Computed values

Within DFT-r2SCAN, B₁₆.₄Al₁₂.₂Si₉.₅O₆₁.₉ glass (remark: a learned potential made the glass) is found to have a static relative permittivity εr of 4.57.
amorphous Al53B39La8 oxynitride with 45% N was studied in DFT-r2SCAN (remark: a learned potential made the glass), where its static relative permittivity εr equals 9.42.
Si₃₀Mg₇.₅O₅₂.₅N₁₀ glass was studied in DFT-r2SCAN (remark: a learned potential made the glass), where its static relative permittivity εr equals 5.53.
Within DFT-r2SCAN, Si₂₃.₄P₅.₈Ca₄.₈O₆₆ glass (remark: a learned potential made the glass) is found to have a static relative permittivity εr of 5.22.